First-principles data

- Al2Ca (Fd-3m), randomly placed Al vacancies, 5.9 per 100 lattice sites, or 9% of the Al sites: PBEsol RMS atomic displacement from lattice sites 0.04 Å, largest principal strain against the perfect crystal at equal volume (in any cell, uncertain by up to 2 points) 0.2 %
- free-standing ZrO2 slab (parent phase: polar orthorhombic Pca21, orientation: (111), cation layers: 5), polar axis c, with 3 H2O taken up on each face and 1 × (H⁺ taken off on the positive face and H⁺ added on the negative face) per 46 Å² cell: r2SCAN+rVV10 (remark: not checked against measurements) average M–O_3c bond length on the positive polar face 2.16 Å, average net atomic charge (Bader) of oxygen with 3 cation neighbors at the polarization's positive face -1.30 e, average M–O_4c bond length on the positive polar face 2.20 Å, average net atomic charge (Bader) of oxygen with 4 cation neighbors at the polarization's positive face -1.34 e, average length of the bond from OH to its 1 coordinating metal ion at the positive polar termination 2.18 Å, avg. Bader partial charge of OH (bound to 1 cation, positive polar surface) -0.71 e
- L12 Al3Sc(111) / 2 atomic planes of rock-salt TiN(001) / L12 Al3Sc(111) junction, listed from the bottom up, matched at 3:10:3 surface cells, strained by up to 2.3%, close-packed rows parallel, the two leads aligned: r2SCAN (remark: an idealized interface) net Bader charge per unit area on the bottom Al3Sc layer 0.9 e/nm², electrons lost per unit area by the TiN (Bader analysis, negative if gained) -1.9 e/nm², net charge per unit area of the upper Al3Sc from Bader analysis 0.9 e/nm²
- the reaction Ir(EtCp)(cod)* → Ir(cyclo[CCH2CH2CHCHCH2CH2CH])(EtCp)* + H* on Ir(111) precovered with 5.6 NH per nm², 1.61 nm² cell, cod: 1,5-cyclooctadiene: harmonic transition-state theory on r2SCAN+rVV10//rev-vdW-DF2 (remark: the same calculation in rev-vdW-DF2 missed its lab check on clean surfaces' barriers; the layer has a lower arrangement that the search missed; the layer rearranges into a higher form than its reference, and a lower one may exist; the search may have missed a lower arrangement of the layer; any barrier to entering the layer is left out; may be too fast, as any rise to the separated fragments isn't counted) log10(reaction probability per collision from the gas) at 300 °C, site blocking by the layer ignored -2.3
- amorphous Al2SiO5, reaction Al-O + HF → Al-F + H-O of one molecule with one Al-O bond, at one 1.8 Å bond picked as typical, with the attacked Al bonded to 4 O, and the leaving O to 3 Al at angles of 123° and 127° to the bond: r2SCAN on r2SCAN+rVV10 geometries (remark: the same calculation in r2SCAN+rVV10 missed its lab check on reaction energies; a learned potential made the glass; other bonds change too; the search is unsure in glasses with a metal; the molecule falls apart with no barrier; the attacked bond doesn't fully break) E(product) − E(empty glass) − E(free molecule) 0.20 eV
- reaction Pt(cyclo[CH2CH2CHCHCH2CHCHCH])* → Pt* + cyclo[CH2CH2CHCHCH2CHCHCH]* on Si-terminated PtSi(011) (axes b < a < c): harmonic transition-state theory on optB88-vdW//rev-vdW-DF2 (remark: the same calculation in rev-vdW-DF2 missed its lab check on barriers; a much lower path may exist; no saddle, and the path may rise further) base-10 logarithm of the forward reaction rate constant in s⁻¹ at 200 °C 1.4, base-10 logarithm of the forward reaction rate constant in s⁻¹ at 300 °C 3.6, base-10 logarithm of the forward reaction rate constant in s⁻¹ at 400 °C 5.1
- LiTaO3 (lithium tantalate) (R3c), LiNbO3-type structure, in shear on (0001) along [-1100], other stresses relaxed: PBEsol (remark: the same calculation in r2SCAN missed its lab check; the functionals may not fail in the same way; in r2SCAN an instability sets in before the peak) ideal shear strength (first maximum of the true stress) 12.9 GPa
- amorphous In-Ga oxide (In:Ga = 1:1), metal with a share of the trapped electrons at interstitial H (charge -1; with two electrons trapped on metals): r2SCAN ΔSCF (remark: not checked against measurements; a learned potential made the glass; some sites may ionize in a larger cell; some sites aren't minima in HSE06; most sites include a lasting rearrangement of the glass; most sites are probably less stable than at charge +1) 1σ of the In 3d CLS (N = 23 sites with In as that atom) 0.20 eV
- α-cristobalite SiO2(101) surface with 4.9 single silanol groups per nm², surface O atom (bonded to H and Si, and to In of the adsorbate; donating an H bond to O; 0.2 Å below the adsorbate-free surface's top heavy atom) beside intact adsorbed InMe3, coverage 0.61 per nm²: PBEsol ΔSCF on r2SCAN+rVV10 geometries (remark: its lab check passed, but had no case like this) O 1s core-level binding energy (CLBE, from the surface's pre-adsorption vacuum level, aligned to one measured peak) 538.67 eV, O 1s chemical shift referenced to the substrate's own O 1s line 0.73 eV
- pristine cobalt (0001) substrate, Mo atom (in C5MoO5; bonded to 5 C and O, and to 2 Co of the surface) of reacted Mo(CO)6 (split into C5MoO5 (on Co) and CO (on Co)), coverage 1.19 per nm²: r2SCAN ΔSCF on r2SCAN+rVV10 geometries (remark: not checked against measurements; other products may be lower; less sure for a transition metal in a compound) Mo 3d5/2 core-level shift vs. Mo bonded to 6 C in gaseous molybdenum hexacarbonyl (adsorbate-free surface work function added) -1.99 eV, initial-state part of the Mo 3d5/2 shift (relative to Mo bonded to 6 C in gaseous hexacarbonylmolybdenum, after adding the adsorbate-free surface's work function) 0.61 eV, final-state (screening) part of the Mo 3d5/2 shift (relative to Mo bonded to 6 C in gaseous hexacarbonylmolybdenum, after adding the adsorbate-free surface's work function) -2.60 eV
- near-interface oxygen vacancy in a-Al2O3/a-InGaZn4O7, 0.1 Å into the amorphous Al2O3 from interface 1, at a site bonded to 2 Al + 2 Zn: TASK (remark: one site in one model; shallow levels aren't counted; a nearby site is lower; a lower state of another sort isn't counted; a lower structure may be missing) equilibrium charge state for E_F = E_VBM of a-InGaZn4O7 2 e, q at E_F = E_CBM of amorphous InGaZn4O7 0.00 e
- electron-impact ion-pair formation from gas-phase WO2H giving WO2⁺ and H⁻: r2SCAN-D4//ωB97X-D3(BJ) (remark: not checked against measurements) thermochemical threshold E_th(0 K) 11.35 eV
- amorphous In-Ga-Zn oxide (In:Ga:Zn = 1:1:2), In atom (neighbours O at 2.03, 2.05, 2.05 and 2.09 Å; nearest metal In at 3.27 Å; 2.46 Å from the defect) at an O vacancy (charge +2; the missing O was bonded to 2 In and 1 Ga; nearest metals In at 2.2 Å, Ga at 2.5 Å, In at 2.5 Å, Zn at 3.4 Å and In at 3.9 Å): HSE06 ΔSCF on r2SCAN geometries (remark: not checked against measurements; a learned potential made the glass; includes a lasting rearrangement of the glass; without the cell's charged background, about 0.2 eV higher per unit of positive charge) In 3d binding energy relative to the average for indium in the defect-free film -0.16 eV
- dissociative electron ionisation of isolated Ti(NCO)4 (products: Ti(NCO)3, NCO⁺, 2 e⁻): PBE0-D3(BJ)//ωB97X-D3(BJ) (remark: not checked against measurements) thermochemical threshold E_th(0 K) 15.84 eV
- interstitial H in an Mo(110)-electroded amorphous Al2O3 stack with an areal O excess of 6.2 nm⁻², 6.8 Å from the electrode's outer plane at interface 1, in the amorphous Al2O3, 8.9×10¹³ per cm²: HSE06 (remark: one site in one model; a lone defect's would differ; only one void was searched; not checked against measurements) E_form (E_F = electrode Fermi level, μ referenced to molecular H2) 0.61 eV
- Mo (molybdenum) (Im-3m), substitutional Al on the Mo site at the 1/2⟨111⟩ edge dislocation, Burgers vector 1/2⟨111⟩, line along ⟨112⟩, glide plane (110), one defect per 7.7 Å of line: r2SCAN on PBEsol geometries (remark: this method missed its lab check in other metals) dislocation binding energy E_b (E_b > 0 means attraction) 0.51 eV
- diamond cubic Si (Fd-3m), C on Si's site next to interstitial N, charge +1, Cs symmetry, local vibrational mode: the 2nd highest of 5: RPBE at r2SCAN's lattice ω_harm (64-site cell, 1 k-point) 747 cm-1
- dissociative electron ionisation of isolated GeH2(OH)2 (products: GeH2(OH), OH⁺, 2 e⁻): PBE0-D3(BJ)//ωB97X-D3(BJ) (remark: not checked against measurements) thermochemical threshold E_th(0 K) 17.25 eV
- TiN(111) bearing a full monolayer of O on the next N sites, one third of them capped with H, vs. amorphous SiO2 at 4.1 OH/nm², initial uptake of Hf(NO3)4 with no inhibitor, precursor at 10 Pa: transition-state theory on optB88-vdW//r2SCAN+rVV10 (no better than guessing on published processes) (remark: r2SCAN+rVV10 missed its lab check on sticking probabilities; first steps on ideal surfaces, not a film's selectivity; one patch of a glass that a learned potential made; the slab has a lower form; this approach missed its lab check on selectivity; uptake on oxidised TiN is rough) log10 of the uptake rate on oxidised TiN over that on SiO2 at 250 °C 1.5, log10 of the uptake rate on oxidised TiN over that on SiO2 at 350 °C 1.2
- bixbyite indium oxide, Cl atom occupying an O lattice site, charge +1, atom: O with 4 In at 2.08 to 2.24 Å, 4.3 Å from the defect: r2SCAN ground-state partial charge on oxygen from Bader analysis -1.27 e, Bader charge difference Δq of O (defective minus pristine crystal) 0.02 e
- intrinsic stacking fault (ISF) on the (111) plane of random zincblende Zn0.667Mg0.333Se, without segregation: r2SCAN (remark: this method missed its lab check) fault energy γ 3.0 mJ/m²
- wurtzite aluminum nitride, C atom occupying a N lattice site adjacent to a vacancy on the N sublattice, charge +3, spin 1/2, about Cs symmetry, nucleus: Al with 3 N at 1.88 to 1.89 Å and 1 C at 1.93 Å, 1.93 Å from the atom with the most spin: HSE06 quadrupole coupling constant C_Q(²⁷Al) -3.77 MHz, electric field gradient asymmetry parameter 0.12, Voronoi atomic spin population ρ 0.003 electrons, s-projected spin magnetization within the atom's PAW sphere -0.003 electrons, spin-up minus spin-down p occupation in the atom's PAW sphere -0.004 electrons, d-orbital spin population in the atom's PAW sphere 0.004 electrons
- the reaction HN(CH3)2* → N(CH3)2* + H* on Hf/N-terminated HfN(100): optB88-vdW//rev-vdW-DF2 (remark: not checked against measurements; the program warned about an electronic state) reaction energy for separately adsorbed reactants and products -0.60 eV
- OCHC(O)O* + O* -> OC(O)CO* + OH* on Cu (111): harmonic transition-state theory on optB88-vdW//rev-vdW-DF2 (remark: the same calculation in rev-vdW-DF2 missed its lab check on barriers) log10(k_f/s⁻¹) at 200 °C, per site at unit coverages 6.4, log10(k_f/s⁻¹) at 300 °C, per site at unit coverages 7.6, log10(k_f/s⁻¹) at 400 °C, per site at unit coverages 8.3, log₁₀(k_−1/s⁻¹), reverse step, per site with θ = 1 for each reacting adsorbate, T = 300 °C 8.4